[PET-MAD-S 1.6 (machine-learned potential)] Pd2CuSn (space group P2_1/m, No. 11) (remark: without LO-TO splitting): highest Γ-point phonon frequency = 207 cm⁻¹
[PBE] CrFe2CoNi8 (space group P4/mmm, No. 123): density of states N(E) averaged over approximately EF ± 0.4 eV = 1.060 states/eV per atom, spin polarization P close to the Fermi level = -15.30 %, largest atomic spin magnetic moment = 2.945 μ_B
[PBEsol] Pb2TiSnO6 (space group Fm-3m): CBM effective mass = 0.29 mₑ
[optB86b-vdW] B1 InN, on the lattice of ScN: G_Hill = 139.6 GPa, E_VRH = 361.3 GPa, c11 = 493.0 GPa, c12 = 191.3 GPa, c44 = 132.6 GPa